DFT results

At the r2SCAN+rVV10 level, a zirconium-for-tantalum substitution (site 1 of 2) in TiTaC (R3m) (on 1 of 8 sublattice sites) shows a density of states within about 0.4 eV of the Fermi level of 0.580 states/eV per atom. At the DFT-LDA level, BaSrBiCl (Cm) shows a hole mass (harmonic mean over directions) of 0.339 m_e.